DFT results

SiC [No. 186], Cr substituting for Si at an a-type threading edge dislocation (TED), 4H form, slip vector 1/3⟨11-20⟩ on (1-100), line sense along [0001], best core structure found by energy, defect repeat distance along the line 10.1 Å
functional: r2SCAN
remark: this method missed its lab check in Si; may not be converged with the cell's size; a better reconstructed core would probably bind less
defect–dislocation binding energy at midgap EF, q = -1 at the core and q = 0 in the bulk, positive for attraction: 2.27 eV
segregation energy to the dislocation for charge state 0, sign chosen so that positive means attraction: 2.10 eV
segregation energy to the dislocation for charge state -1, sign chosen so that positive means attraction: 3.15 eV

BAs [No. 216], substitutional Ge on the B site at the As-core 90° Shockley partial, Burgers vector 1/6⟨112⟩, line along ⟨110⟩, glide plane (111), core structure: glide set, with the double-period reconstruction, one defect per 13.5 Å of line
functional: dielectric-dependent r²SCAN hybrid on r²SCAN geometries
remark: the same calculation in r2SCAN missed its lab check in Si; the core shifts or is rebuilt, so it depends on the defects' spacing; includes the potential of a charged line, which depends on the cell
binding energy to the dislocation, positive if they attract, Fermi level 46% of the way up the gap, charge -1 at the core and +1 in the bulk: 1.62 eV

InP [No. 216], In vacancy at the In-core 90° Shockley partial, Burgers vector 1/6⟨112⟩, line along ⟨110⟩, glide plane (111), core structure: glide set, with the double-period reconstruction, one defect per 16.7 Å of line
functional: dielectric-dependent r²SCAN hybrid on r²SCAN geometries
remark: the same calculation in r2SCAN missed its lab check in Si; includes the potential of a charged line, which depends on the cell; a neighbour fills the vacancy at the core or in the bulk
segregation energy to the dislocation for charge state +1, sign chosen so that positive means attraction: 2.35 eV

C [No. 227], N interstitial at the 30° Shockley partial dislocation, Burgers vector 1/6⟨112⟩, line along ⟨110⟩, glide plane (111), core structure: glide set, with its core atoms paired along the line, one defect per 10.1 Å of line
functional: r2SCAN
remark: this method missed its lab check in Si
binding energy to the dislocation (positive = attractive) at a Fermi level 0.07 eV above the VBM: 4.85 eV
binding energy to the dislocation (positive = attractive) at a Fermi level 4.16 eV above the VBM: 5.24 eV

Ta [No. 229], Ta-site V impurity at the edge dislocation (b = 1/2⟨111⟩), slip vector 1/2⟨111⟩ on (110), line sense along ⟨112⟩, one defect per 8.0 Å of dislocation length
functional: PBEsol
remark: the same calculation in r2SCAN missed its lab check
defect–dislocation binding energy, positive for attraction: 0.53 eV

ZnO [No. 186], Hg substituting for Zn at an a-type threading edge dislocation (TED), Burgers vector 1/3⟨11-20⟩, line along [0001], glide plane (1-100), core structure: 8 ring, one defect per 10.4 Å of line
functional: r2SCAN
remark: this method missed its lab check in Si
binding energy to the dislocation (positive = attractive) at a Fermi level 0.18 eV above the VBM: 0.93 eV
binding energy to the dislocation (positive = attractive) at a Fermi level 1.19 eV above the VBM: 0.93 eV

Si [No. 227], O interstitial at the vacancy-type Frank partial, Burgers vector 1/3⟨111⟩, line along ⟨110⟩, fault plane (111), core structure: 5/7 ring, with every atom fourfold, one defect per 15.4 Å of line
functional: HSE06 on r²SCAN geometries
remark: the same calculation in r2SCAN missed its lab check
segregation energy to the dislocation for charge state 0, sign chosen so that positive means attraction: 1.43 eV

GaN [No. 186], interstitial oxygen at an a-type threading edge dislocation (TED), Burgers vector 1/3⟨11-20⟩, line along [0001], glide plane (1-100), core structure: 5/7 ring, one defect per 10.4 Å of line
functional: r2SCAN
remark: this method missed its lab check in Si
segregation energy to the dislocation for charge state 0, sign chosen so that positive means attraction: 4.20 eV

GaP [No. 216], As_Ga at the Ga core of the perfect 60° dislocation, Burgers vector 1/2⟨110⟩, line along ⟨110⟩, glide plane (111), core structure: glide set, with a 5/7 ring and a single period, one defect per 15.4 Å of line
functional: r2SCAN
remark: this method missed its lab check in Si
binding energy to the dislocation (positive = attractive) at a Fermi level 0.22 eV above the VBM: 2.02 eV
binding energy to the dislocation (positive = attractive) at a Fermi level 1.11 eV above the VBM: 2.87 eV

GaSb [No. 216], substitutional P on the Sb site at the Ga-core 90° Shockley partial, Burgers vector 1/6⟨112⟩, line along ⟨110⟩, glide plane (111), core structure: glide set, with the double-period reconstruction, one defect per 17.3 Å of line
functional: r2SCAN
remark: this method missed its lab check in Si
binding energy to the dislocation (positive = attractive) at a Fermi level 0.07 eV above the VBM: 0.26 eV
binding energy to the dislocation (positive = attractive) at a Fermi level 0.37 eV above the VBM: 0.26 eV

Ge [No. 227], C interstitial at the 90° Shockley partial dislocation, Burgers vector 1/6⟨112⟩, line along ⟨110⟩, glide plane (111), core structure: glide set, with the double-period reconstruction, one defect per 16.1 Å of line
functional: HSE06 on r²SCAN geometries
remark: the same calculation in r2SCAN missed its lab check in Si; the core shifts or is rebuilt, so it depends on the defects' spacing; an electronic state is unsure
segregation energy to the dislocation for charge state 0, sign chosen so that positive means attraction: 2.01 eV

GaAs [No. 216], P_As substitutional defect at a 90° Shockley partial with As core, Burgers vector 1/6⟨112⟩, line along ⟨110⟩, glide plane (111), core structure: glide set, with the double-period reconstruction, one defect per 16.0 Å of line
functional: r2SCAN
remark: this method missed its lab check in Si
binding energy to the dislocation (positive = attractive) at a Fermi level 0.2 eV above the VBM: 0.15 eV
binding energy to the dislocation (positive = attractive) at a Fermi level 0.82 eV above the VBM: 0.61 eV

Nb [No. 229], Au_Nb at the 1/2⟨111⟩ screw dislocation, 1/2⟨111⟩ dislocation, line along ⟨111⟩, one defect every 8.5 Å along the dislocation
functional: RPBE on PBEsol geometries
remark: the same calculation in r2SCAN missed its lab check in other metals; only the best place tried, as it's hardly bound or is repelled
defect–dislocation binding energy, positive for attraction: -0.09 eV

Al [Fm-3m], Pd on Al's site at the 1/2⟨110⟩ 60° dislocation, Burgers vector 1/2⟨110⟩, line along ⟨110⟩, glide plane (111), one defect per 8.5 Å of line
functional: RPBE on PBEsol geometries
remark: the same calculation in r2SCAN missed its lab check
defect–dislocation binding energy, positive for attraction: 0.16 eV

AlN [P63mc], interstitial Na at the threading mixed (a+c) dislocation, Burgers vector 1/3⟨11-23⟩, line along [0001], glide plane (1-100), lowest core structure found, one defect per 10.0 Å of line
functional: HSE06 on r²SCAN geometries
remark: the same calculation in r2SCAN missed its lab check in Si; the core shifts or is rebuilt, so it depends on the defects' spacing; may not be converged with the cell's size
binding energy to the dislocation (positive = attractive) at a Fermi level 1.35 eV above the VBM: 3.77 eV
binding energy to the dislocation (positive = attractive) at a Fermi level 4.15 eV above the VBM: 6.75 eV

Ir [Fm-3m], Pd on Ir's site at the 1/2⟨110⟩ edge dislocation, Burgers vector 1/2⟨110⟩, line along ⟨112⟩, glide plane (111), one defect per 9.4 Å of line
functional: r²SCAN on PBEsol geometries
remark: this method missed its lab check in other metals
defect–dislocation binding energy, positive for attraction: 0.52 eV

W [No. 229], substitutional Ir (W site) at the mixed-character 1/2⟨111⟩ dislocation with 71° between line and Burgers vector, slip vector 1/2⟨111⟩ on (110), line sense along ⟨111⟩, one defect per 8.2 Å of dislocation length
functional: RPBE on PBEsol geometries
remark: the same calculation in r2SCAN missed its lab check
defect–dislocation binding energy, positive for attraction: 1.22 eV

ZnTe [No. 216], Na_Zn at the perfect screw dislocation, Burgers vector 1/2⟨110⟩, line along ⟨110⟩, lowest-energy core found, one defect per 17.3 Å of dislocation line
functional: r2SCAN
remark: this method missed its lab check in Si
binding energy to the dislocation (positive = attractive) at a Fermi level 0.12 eV above the VBM: 1.17 eV
binding energy to the dislocation (positive = attractive) at a Fermi level 1.45 eV above the VBM: 0.84 eV

AlSb [F-43m], Sb vacancy at the Sb core of the 30° Shockley partial, Burgers vector 1/6⟨112⟩, line along ⟨110⟩, glide plane (111), core structure: glide set, with its core atoms paired along the line, one defect per 17.5 Å of line
functional: r2SCAN
remark: this method missed its lab check in Si; includes the potential of a charged line, which depends on the cell
binding energy to the dislocation (positive = attractive) at a Fermi level 0.14 eV above the VBM: 1.15 eV
binding energy to the dislocation (positive = attractive) at a Fermi level 0.78 eV above the VBM: 1.80 eV

Mo [No. 229], substitutional Bi (Mo site) at the mixed-character 1/2⟨111⟩ dislocation with 71° between line and Burgers vector, slip vector 1/2⟨111⟩ on (110), line sense along ⟨111⟩, one defect per 8.1 Å of dislocation length
functional: RPBE on PBEsol geometries
remark: the same calculation in r2SCAN missed its lab check in other metals
defect–dislocation binding energy, positive for attraction: 1.50 eV

AlP [F-43m], Cd on Al's site at the P core of the 30° Shockley partial, Burgers vector 1/6⟨112⟩, line along ⟨110⟩, glide plane (111), core structure: glide set, with its core atoms paired along the line, one defect per 15.5 Å of line
functional: r2SCAN
remark: this method missed its lab check in Si; the clean dislocation would itself be charged; includes the potential of a charged line, which depends on the cell
segregation energy to the dislocation for charge state -1, sign chosen so that positive means attraction: 0.63 eV